Simulation summary

compound & space group & case & theory & temperature coefficient of the phonon-limited resistivity at 300 K (r2SCAN, with any spin-orbit correction) [% per K] \\
\hline
PtPd$_3$Li$_2$ & C2/m & - & Ziman's formula (on r2SCAN's electron-phonon coupling, with PBEsol's spin-orbit correction) & 0.355 \\
Au$_5$Pt$_4$ & I4/mmm & - & Ziman's formula (on r2SCAN's electron-phonon coupling, with PBEsol's spin-orbit correction) & 0.344 \\
Heusler AlHfCu$_2$ & Fm$\bar{3}$m & - & Ziman's formula (on r2SCAN's electron-phonon coupling, with PBEsol's spin-orbit correction) & 0.353 \\
Re$_2$NbTi & Fm$\bar{3}$m & - & Ziman's formula (on r2SCAN's electron-phonon coupling, with PBEsol's spin-orbit correction) & 0.380 \\
WZr$_4$N$_4$ & I4/m & - & Ziman's formula (on r2SCAN's electron-phonon coupling, with PBEsol's spin-orbit correction) & 0.413 \\
InGaTe & P3m1 & - & Ziman's formula (on r2SCAN's electron-phonon coupling, with PBEsol's spin-orbit correction) & 0.341 \\
Hf2CoIn & C2/m & - & Ziman's formula (on r2SCAN's electron-phonon coupling, with PBEsol's spin-orbit correction) & 0.348 \\
Sn$_3$InY$_2$ & Amm2 & spin-orbit: if heavy & Ziman's formula (on r2SCAN's electron-phonon coupling, with PBEsol's spin-orbit correction) & 0.345 \\
Ir$_2$Y$_2$Ge & C2/c & - & Ziman's formula (on r2SCAN's electron-phonon coupling, with PBEsol's spin-orbit correction) & 0.347 \\
Ta$_3$B$_2$ & P4/mbm & - & Ziman's formula (on r2SCAN's electron-phonon coupling, with PBEsol's spin-orbit correction) & 0.418 \\
Zr$_7$Te & Fm$\bar{3}$m & - & Ziman's formula (on r2SCAN's electron-phonon coupling, with PBEsol's spin-orbit correction) & 0.349 \\
YbPb & P4/mmm & - & Ziman's formula (on r2SCAN's electron-phonon coupling, with PBEsol's spin-orbit correction) & 0.338 \\
Hf$_3$Se$_2$ & I4/mmm & - & Ziman's formula (on r2SCAN's electron-phonon coupling, with PBEsol's spin-orbit correction) & 0.347 \\
Sn$_2$Na$_5$ & R$\bar{3}$m & - & Ziman's formula (on r2SCAN's electron-phonon coupling, with PBEsol's spin-orbit correction) & 0.343 \\
L12 Tl$_3$Y & - & - & Ziman's formula (on r2SCAN's electron-phonon coupling, with PBEsol's spin-orbit correction) & 0.339 \\
CoReWB$_2$ & Imm2 & spin-orbit: if heavy & Ziman's formula (on r2SCAN's electron-phonon coupling, with PBEsol's spin-orbit correction) & 0.402 \\